Relaxed structures from a DFT study of Mn on Si's site at the 30° Shockley partial in Si (Fd-3m)

They can include metastable forms and reference structures, such as a clean host or a free molecule. Learned potentials proposed many of the starting structures, and made any amorphous part.

The defect in the dipole's cell (MnSi575, net moment 3 μB), relaxed in r2SCAN:
576
Lattice="20.5541 -18.8822 0.9265 19.5229 18.8822 -0.7957 0 0 15.3992" pbc="T T T"
Si 11.991 9.033 -0.318
Si 27.57 9.815 -0.267
Si 16.5 5.889 -0.151
Si 25.383 6.671 -0.165
Si 25.362 9.019 -0.181
Si 14.228 9.825 -0.212
Si 14.248 12.198 -0.203
Si 16.551 3.533 -0.081
Si 23.227 3.528 -0.059
Si 23.173 5.881 -0.118
Si 18.725 6.668 -0.12
Si 18.706 9.025 -0.141
Si 20.93 9.806 -0.134
Si 20.939 12.163 -0.111
Si 23.159 12.948 -0.134
Si 16.494 12.961 -0.129
Si 16.548 15.321 -0.065
Si 23.194 15.304 -0.072
Si 21.02 2.74 -0.037
Si 18.793 16.109 -0.032
Si 12.382 -0.413 0.142
Si 18.923 -0.398 0.086
Si 14.554 0.389 0.071
Si 21.131 0.386 0.069
Si 12.424 -2.781 0.266
Si 25.75 -2.752 0.272
Si 28.086 -6.664 0.413
Si 10.289 -6.038 0.433
Si 10.285 -3.729 0.435
Si 30.319 -5.84 0.514
Si 30.325 -3.451 0.465
Si 8.05 -6.734 0.552
Si 5.879 -2.775 0.667
Si 32.591 -2.705 0.81
Si 5.956 -0.394 0.842
Si 3.793 0.409 0.928
Si 39.521 -0.403 1.035
Si 37.317 0.399 1.067
Si 32.788 -0.356 1.22
Si 4.065 2.764 1.155
Si 6.333 3.529 1.24
Si 6.377 5.894 1.318
Si 33.107 3.609 1.423
Si 33.13 5.946 1.475
Si 8.626 6.647 1.52
Si 28.693 6.723 1.623
Si 28.686 9.059 1.637
Si 10.875 9.84 1.582
Si 9.188 -0.626 1.716
Si 10.951 2.694 1.681
Si 30.899 2.876 1.671
Si 13.136 5.881 1.682
Si 15.355 9.036 1.727
Si 13.175 3.517 1.765
Si 26.533 3.555 1.822
Si 19.842 5.881 1.815
Si 26.497 5.905 1.756
Si 15.366 6.672 1.756
Si 22.06 6.664 1.807
Si 22.037 9.017 1.789
Si 17.588 9.812 1.779
Si 24.253 9.8 1.753
Si 24.253 12.148 1.774
Si 17.604 12.172 1.799
Si 19.835 12.954 1.82
Si 17.68 2.745 1.868
Si 24.339 2.747 1.875
Si 19.897 3.527 1.877
Si 19.886 15.312 1.885
Si 22.112 16.106 1.874
Si 15.602 -0.4 2.045
Si 22.253 -0.402 2.005
Si 28.808 -0.38 2.011
Si 11.248 0.367 2.038
Si 17.808 0.392 2.01
Si 24.447 0.393 1.989
Si 17.957 -16.12 2.08
Si 20.185 -15.323 2.067
Si 20.236 -12.966 2.143
Si 20.176 -3.538 2.12
Si 15.727 -2.754 2.131
Si 22.392 -2.755 2.131
Si 15.819 -12.16 2.198
Si 22.466 -12.181 2.164
Si 15.82 -9.811 2.226
Si 22.483 -9.822 2.196
Si 18.036 -9.028 2.191
Si 24.716 -9.043 2.246
Si 18.014 -6.675 2.181
Si 24.705 -6.681 2.229
Si 13.571 -5.908 2.242
Si 20.23 -5.892 2.174
Si 13.529 -3.554 2.193
Si 26.897 -3.531 2.236
Si 11.387 -9.068 2.346
Si 26.936 -5.893 2.309
Si 9.171 -2.886 2.326
Si 29.121 -2.709 2.321
Si 30.876 0.613 2.265
Si 29.2 -9.853 2.406
Si 11.376 -6.729 2.369
Si 31.449 -6.659 2.468
Si 6.943 -5.959 2.496
Si 6.962 -3.62 2.542
Si 33.697 -5.901 2.648
Si 33.743 -3.536 2.713
Si 7.257 0.363 2.693
Si 36.011 -2.771 2.799
Si 2.715 -0.406 2.838
Si 0.524 0.399 2.877
Si 36.282 -0.415 3.002
Si 34.117 0.39 3.061
Si 7.478 2.705 3.148
Si 34.199 2.766 3.291
Si 32.026 6.718 3.421
Si 9.748 3.432 3.537
Si 9.753 5.824 3.478
Si 11.992 9.03 3.534
Si 29.79 3.72 3.56
Si 29.786 6.028 3.553
Si 11.988 6.649 3.58
Si 14.232 9.812 3.643
Si 27.579 9.816 3.588
Si 14.319 2.737 3.732
Si 27.651 2.772 3.739
Si 16.493 5.889 3.701
Si 23.178 5.885 3.734
Si 18.721 6.667 3.731
Si 25.387 6.681 3.687
Si 18.705 9.025 3.709
Si 25.365 9.029 3.671
Si 20.93 9.808 3.716
Si 14.256 12.179 3.657
Si 20.943 12.166 3.737
Si 16.497 12.953 3.728
Si 23.166 12.951 3.714
Si 21.022 2.743 3.815
Si 16.544 3.529 3.772
Si 23.228 3.532 3.795
Si 16.553 15.312 3.796
Si 23.213 15.309 3.773
Si 18.792 16.105 3.825
Si 18.95 -0.396 3.934
Si 25.522 -0.399 3.947
Si 21.15 0.39 3.924
Si 27.693 0.406 3.906
Si 21.275 -16.117 3.983
Si 16.883 -15.314 4.03
Si 23.518 -15.323 4.013
Si 19.056 -2.75 4.035
Si 12.23 -0.429 4.048
Si 14.445 0.387 3.953
Si 16.916 -12.958 4.103
Si 23.575 -12.964 4.091
Si 19.136 -12.173 4.078
Si 19.144 -9.816 4.112
Si 21.368 -9.034 4.118
Si 21.349 -6.677 4.107
Si 16.902 -5.892 4.107
Si 23.574 -5.899 4.138
Si 16.849 -3.54 4.056
Si 23.523 -3.542 4.078
Si 12.417 -2.775 4.123
Si 25.743 -2.747 4.123
Si 25.817 -12.189 4.16
Si 12.508 -9.834 4.243
Si 25.843 -9.821 4.185
Si 14.713 -9.029 4.162
Si 14.693 -6.681 4.155
Si 28.083 -9.041 4.303
Si 28.091 -6.661 4.258
Si 10.245 -5.916 4.291
Si 10.226 -3.555 4.298
Si 30.344 -3.452 4.299
Si 8.045 -6.722 4.407
Si 30.33 -5.84 4.355
Si 5.919 -2.796 4.51
Si 32.634 -2.736 4.636
Si 6.129 -0.432 4.63
Si 3.92 0.39 4.732
Si 30.94 0.611 4.727
Si 39.513 -0.409 4.925
Si 33.001 -0.403 4.963
Si 37.331 0.398 4.971
Si 4.082 2.754 4.995
Si 6.345 3.518 5.074
Si 33.138 3.614 5.241
Si 6.384 5.887 5.159
Si 33.142 5.951 5.317
Si 30.939 2.865 5.379
Si 8.63 6.645 5.364
Si 10.874 9.843 5.431
Si 10.923 2.68 5.546
Si 13.126 5.871 5.537
Si 28.693 6.732 5.51
Si 28.686 9.065 5.507
Si 13.159 3.502 5.62
Si 26.499 5.903 5.607
Si 15.36 6.664 5.611
Si 15.353 9.029 5.584
Si 22.036 9.018 5.64
Si 17.588 9.807 5.631
Si 24.251 9.799 5.606
Si 24.248 12.147 5.63
Si 29.003 -0.349 5.745
Si 17.684 2.747 5.717
Si 24.345 2.745 5.727
Si 19.9 3.529 5.728
Si 26.54 3.55 5.66
Si 19.844 5.884 5.665
Si 22.061 6.665 5.658
Si 17.609 12.166 5.652
Si 19.84 12.952 5.671
Si 19.894 15.31 5.734
Si 22.122 16.107 5.718
Si 17.831 0.395 5.84
Si 17.961 -16.116 5.937
Si 20.187 -15.317 5.923
Si 15.634 -0.4 5.856
Si 22.251 -0.401 5.877
Si 24.447 0.392 5.866
Si 20.237 -12.96 5.996
Si 15.828 -12.154 6.043
Si 22.467 -12.173 6.016
Si 22.487 -9.814 6.047
Si 18.039 -9.025 6.042
Si 18.014 -6.672 6.035
Si 20.231 -5.89 6.026
Si 13.535 -3.556 6.042
Si 20.176 -3.536 5.973
Si 15.732 -2.754 5.974
Si 22.392 -2.754 5.984
Si 11.091 0.348 5.988
Si 15.824 -9.806 6.077
Si 24.721 -9.033 6.097
Si 24.716 -6.67 6.077
Si 13.577 -5.908 6.085
Si 26.922 -3.51 6.077
Si 11.388 -9.066 6.173
Si 11.379 -6.73 6.172
Si 26.951 -5.878 6.154
Si 29.158 -2.687 6.15
Si 29.201 -9.854 6.253
Si 31.446 -6.656 6.319
Si 9.144 -2.876 6.305
Si 6.937 -5.963 6.359
Si 6.944 -3.625 6.425
Si 33.697 -5.908 6.501
Si 33.746 -3.547 6.567
Si 2.779 -0.405 6.646
Si 7.09 0.392 6.646
Si 36.006 -2.77 6.655
Si 0.588 0.398 6.703
Si 36.215 -0.407 6.877
Si 34.033 0.42 6.927
Si 9.141 -0.622 6.958
Si 7.447 2.723 7.019
Si 34.176 2.781 7.141
Si 9.745 5.831 7.333
Si 32.033 6.719 7.265
Si 9.732 3.442 7.393
Si 29.854 3.567 7.372
Si 29.831 5.918 7.384
Si 11.983 6.653 7.432
Si 11.99 9.034 7.385
Si 27.572 9.812 7.447
Si 25.385 6.67 7.538
Si 25.363 9.019 7.522
Si 14.23 9.817 7.497
Si 14.253 12.186 7.515
Si 14.331 2.737 7.579
Si 27.67 2.773 7.574
Si 16.55 3.534 7.621
Si 23.231 3.528 7.645
Si 16.498 5.891 7.552
Si 23.175 5.881 7.586
Si 18.724 6.67 7.582
Si 18.705 9.027 7.562
Si 20.929 9.808 7.568
Si 20.937 12.165 7.592
Si 23.157 12.95 7.568
Si 16.499 12.955 7.577
Si 16.557 15.313 7.647
Si 23.192 15.306 7.63
Si 27.867 0.431 7.69
Si 21.023 2.741 7.666
Si 18.801 16.107 7.673
Si 21.289 -16.116 7.829
Si 12.379 -0.412 7.843
Si 18.927 -0.396 7.797
Si 25.654 -0.391 7.762
Si 14.55 0.389 7.774
Si 21.137 0.388 7.787
Si 16.873 -15.315 7.882
Si 23.529 -15.324 7.855
Si 23.581 -12.964 7.936
Si 19.135 -12.172 7.93
Si 16.843 -3.536 7.909
Si 23.538 -3.533 7.924
Si 19.052 -2.749 7.887
Si 16.914 -12.958 7.953
Si 25.823 -12.193 8.005
Si 19.147 -9.815 7.962
Si 25.846 -9.823 8.032
Si 14.709 -9.032 8.012
Si 21.371 -9.031 7.969
Si 14.684 -6.682 8.008
Si 21.357 -6.673 7.956
Si 16.895 -5.89 7.959
Si 23.584 -5.891 7.986
Si 12.422 -2.78 7.967
Si 25.765 -2.743 7.966
Si 12.496 -9.818 8.092
Si 28.092 -6.659 8.107
Si 10.288 -6.038 8.136
Si 10.284 -3.729 8.136
Si 30.337 -3.439 8.149
Si 28.084 -9.041 8.151
Si 30.326 -5.831 8.207
Si 8.05 -6.735 8.26
Si 5.877 -2.774 8.369
Si 32.624 -2.745 8.484
Si 5.951 -0.393 8.545
Si 3.786 0.409 8.633
Si 32.965 -0.418 8.827
Si 39.558 -0.407 8.751
Si 37.37 0.397 8.794
Si 4.064 2.764 8.857
Si 6.332 3.53 8.94
Si 6.376 5.895 9.018
Si 33.13 3.608 9.11
Si 33.141 5.945 9.165
Si 8.625 6.649 9.219
Si 30.932 2.852 9.31
Si 28.714 6.688 9.331
Si 28.696 9.034 9.345
Si 10.873 9.849 9.282
Si 9.185 -0.625 9.415
Si 10.95 2.694 9.381
Si 13.135 5.882 9.383
Si 15.354 9.035 9.435
Si 13.173 3.518 9.465
Si 26.555 3.542 9.505
Si 19.842 5.882 9.516
Si 26.509 5.894 9.452
Si 15.365 6.672 9.46
Si 22.06 6.664 9.508
Si 22.037 9.017 9.49
Si 17.587 9.813 9.483
Si 24.253 9.799 9.454
Si 24.253 12.148 9.475
Si 17.603 12.172 9.507
Si 19.834 12.955 9.525
Si 17.681 2.745 9.569
Si 24.36 2.742 9.571
Si 19.898 3.527 9.577
Si 19.885 15.312 9.593
Si 22.111 16.107 9.579
Si 15.599 -0.401 9.746
Si 22.305 -0.398 9.707
Si 28.937 -0.361 9.684
Si 11.245 0.367 9.738
Si 17.804 0.392 9.712
Si 24.525 0.39 9.685
Si 31.062 0.568 9.68
Si 17.965 -16.117 9.782
Si 20.19 -15.32 9.769
Si 20.239 -12.962 9.845
Si 20.184 -3.533 9.82
Si 15.726 -2.755 9.831
Si 22.404 -2.751 9.83
Si 15.827 -12.157 9.895
Si 22.469 -12.178 9.864
Si 15.824 -9.809 9.925
Si 22.487 -9.818 9.896
Si 18.04 -9.025 9.89
Si 24.72 -9.038 9.946
Si 18.018 -6.672 9.88
Si 24.713 -6.675 9.926
Si 13.571 -5.909 9.943
Si 20.236 -5.888 9.873
Si 13.528 -3.555 9.893
Si 26.916 -3.523 9.927
Si 11.389 -9.071 10.048
Si 26.946 -5.888 10.005
Si 9.17 -2.885 10.027
Si 29.144 -2.703 10.018
Si 29.2 -9.849 10.105
Si 11.376 -6.732 10.07
Si 31.445 -6.648 10.171
Si 6.943 -5.959 10.2
Si 6.961 -3.62 10.244
Si 33.692 -5.888 10.359
Si 33.731 -3.518 10.428
Si 7.255 0.365 10.393
Si 36.009 -2.767 10.502
Si 2.716 -0.406 10.552
Si 0.524 0.398 10.6
Si 36.297 -0.415 10.714
Si 34.124 0.371 10.757
Si 7.477 2.706 10.848
Si 34.193 2.747 10.983
Si 32.033 6.702 11.116
Si 9.747 3.433 11.237
Si 9.752 5.826 11.178
Si 11.99 9.034 11.234
Si 29.837 3.62 11.271
Si 29.814 5.96 11.259
Si 11.986 6.652 11.28
Si 14.227 9.822 11.348
Si 27.584 9.805 11.287
Si 14.318 2.737 11.431
Si 27.66 2.774 11.439
Si 16.493 5.886 11.402
Si 23.183 5.881 11.43
Si 18.72 6.667 11.431
Si 25.394 6.673 11.382
Si 18.705 9.025 11.41
Si 25.369 9.022 11.368
Si 20.929 9.808 11.416
Si 14.246 12.193 11.366
Si 20.943 12.166 11.438
Si 16.49 12.961 11.433
Si 23.167 12.951 11.414
Si 21.03 2.741 11.511
Si 16.544 3.528 11.472
Si 23.238 3.527 11.489
Si 16.54 15.32 11.504
Si 23.215 15.309 11.474
Si 18.782 16.107 11.53
Si 18.96 -0.397 11.627
Si 21.166 0.388 11.612
Si 27.826 0.421 11.64
Si 21.274 -16.116 11.687
Si 16.874 -15.317 11.731
Si 23.517 -15.322 11.716
Si 19.058 -2.751 11.733
Si 12.227 -0.43 11.747
Si 25.621 -0.404 11.652
Si 14.44 0.386 11.652
Si 16.915 -12.962 11.803
Si 23.574 -12.963 11.792
Si 19.135 -12.173 11.779
Si 19.146 -9.816 11.812
Si 21.37 -9.032 11.818
Si 21.355 -6.674 11.806
Si 16.902 -5.895 11.806
Si 23.583 -5.893 11.837
Si 16.849 -3.542 11.755
Si 23.536 -3.535 11.776
Si 12.416 -2.776 11.823
Si 25.768 -2.754 11.824
Si 25.816 -12.188 11.86
Si 12.507 -9.845 11.942
Si 25.842 -9.821 11.885
Si 14.712 -9.037 11.861
Si 14.692 -6.686 11.855
Si 28.081 -9.04 12.003
Si 28.086 -6.66 11.96
Si 10.245 -5.918 11.991
Si 10.226 -3.556 11.998
Si 30.328 -3.446 12.011
Si 8.047 -6.73 12.107
Si 30.318 -5.835 12.061
Mn 30.548 0.65 12.071
Si 5.918 -2.794 12.211
Si 32.579 -2.658 12.318
Si 6.132 -0.431 12.332
Si 3.924 0.391 12.437
Si 39.487 -0.407 12.645
Si 32.75 -0.264 12.553
Si 37.293 0.398 12.699
Si 4.083 2.755 12.696
Si 6.346 3.519 12.774
Si 33.106 3.566 12.942
Si 6.385 5.888 12.859
Si 33.123 5.918 13.018
Si 8.63 6.647 13.064
Si 10.873 9.847 13.132
Si 10.923 2.68 13.245
Si 30.917 2.768 13.178
Si 13.126 5.871 13.235
Si 28.704 6.7 13.204
Si 28.692 9.042 13.2
Si 13.159 3.503 13.318
Si 26.5 5.898 13.305
Si 15.36 6.664 13.31
Si 15.353 9.029 13.281
Si 22.037 9.016 13.336
Si 17.587 9.808 13.33
Si 24.253 9.796 13.302
Si 24.25 12.145 13.327
Si 17.685 2.745 13.413
Si 24.348 2.743 13.424
Si 19.901 3.527 13.422
Si 26.543 3.547 13.364
Si 19.845 5.882 13.362
Si 22.062 6.663 13.353
Si 17.607 12.168 13.351
Si 19.838 12.953 13.37
Si 19.892 15.311 13.433
Si 22.121 16.107 13.417
Si 17.831 0.392 13.531
Si 24.471 0.389 13.546
Si 17.949 -16.116 13.64
Si 20.178 -15.319 13.625
Si 15.634 -0.401 13.55
Si 22.266 -0.404 13.559
Si 20.234 -12.961 13.697
Si 15.813 -12.174 13.743
Si 22.464 -12.174 13.717
Si 22.486 -9.814 13.747
Si 18.033 -9.034 13.741
Si 18.011 -6.679 13.733
Si 20.229 -5.894 13.724
Si 13.534 -3.559 13.741
Si 20.177 -3.538 13.67
Si 15.732 -2.756 13.672
Si 22.395 -2.757 13.68
Si 29.028 -0.304 13.658
Si 11.093 0.348 13.688
Si 15.815 -9.821 13.776
Si 24.72 -9.034 13.798
Si 24.715 -6.669 13.779
Si 13.576 -5.912 13.784
Si 26.925 -3.508 13.788
Si 11.388 -9.074 13.871
Si 11.379 -6.736 13.87
Si 26.95 -5.879 13.859
Si 29.159 -2.672 13.877
Si 29.2 -9.851 13.953
Si 31.439 -6.651 14.02
Si 9.145 -2.876 14.004
Si 6.937 -5.962 14.053
Si 6.945 -3.625 14.121
Si 33.676 -5.863 14.196
Si 33.704 -3.481 14.26
Si 2.777 -0.406 14.348
Si 7.096 0.393 14.345
Si 35.975 -2.751 14.354
Si 0.583 0.398 14.405
Si 36.072 -0.382 14.571
Si 33.828 0.435 14.62
Si 9.145 -0.623 14.659
Si 7.45 2.724 14.718
Si 34.148 2.775 14.857
Si 9.746 5.831 15.032
Si 32.024 6.706 14.967
Si 9.733 3.442 15.092
Si 29.828 3.553 15.117
Si 29.82 5.911 15.102
Si 11.984 6.652 15.13
Si 14.332 2.736 15.277
Si 27.639 2.773 15.299
Si 21.287 -16.117 15.528
Si 25.576 -0.403 15.488
Si 27.758 0.426 15.454
Si 16.853 -15.323 15.585
Si 23.528 -15.324 15.555
Si 23.58 -12.965 15.635
Si 19.126 -12.178 15.63
Si 16.842 -3.539 15.607
Si 23.527 -3.541 15.625
Si 19.05 -2.752 15.584
Si 16.903 -12.966 15.655
Si 25.822 -12.195 15.704
Si 19.142 -9.821 15.662
Si 25.843 -9.826 15.732
Si 14.705 -9.038 15.711
Si 21.366 -9.036 15.669
Si 14.682 -6.687 15.707
Si 21.351 -6.679 15.656
Si 16.893 -5.894 15.657
Si 23.576 -5.898 15.687
Si 12.492 -9.827 15.791
Si 28.081 -9.044 15.852
